Simulation summary

PBEsol run on InGaPAs in P3m1, -2.4% biaxial strain in the (0001) plane, other dimensions held finished: mean distance to the closest neighbouring atom = 2.433 Å, distance from arsenic to the closest atom in its first coordination shell = 2.423 Å, largest As–ligand distance in the first coordination shell = 2.530 Å
PET-OMat-S (machine-learned potential) run on Ta5VC2N4 in Cm, monoclinic finished: incompressibility = 292 GPa